Computed values

Q: What does DD-PBE0 on HSE06 geometries give for La on Al's site next to Zn on Al's site in alpha-Al2O3 [R-3c] (charge 0, spin 1/2, about C1 symmetry, nucleus: Zn with 4 O at 1.88 to 2.06 Å, part of the defect, 2.43 Å from the atom with the most spin) (remark: the isotropic part lacks core polarization)?
A: The isotropic hyperfine coupling constant of ⁶⁷Zn is -11.0 MHz and the ⁶⁷Zn anisotropic hyperfine constant b (A∥ = a + 2b) is -0.77 MHz.

Q: What does PBEsol on HSE06 geometries give for a Tc substitutional on Zn in zincite (ZnO) (charge +2, spin 1/2, about Cs symmetry, nucleus: Zn with 4 O at 1.97 to 2.02 Å, 3.42 Å from the atom with the most spin) (remark: the ground state is unsure; the isotropic part lacks core polarization)?
A: The isotropic hyperfine coupling constant of ⁶⁷Zn is 10.8 MHz and the ⁶⁷Zn anisotropic hyperfine constant b (A∥ = a + 2b) is 0.69 MHz.

Task: estimate the HSE06 result for Be on Ga's site next to Zn on Ga's site in wurtzite GaN [P63mc] (charge -1, spin 1/2, about C1 symmetry, nucleus: Zn with 4 N at 1.97 to 2.30 Å, part of the defect, 2.3 Å from the atom with the most spin) (remark: the isotropic part lacks core polarization).
Answer: isotropic hyperfine coupling constant of ⁶⁷Zn -44.6 MHz and ⁶⁷Zn anisotropic hyperfine constant b (A∥ = a + 2b) 6.86 MHz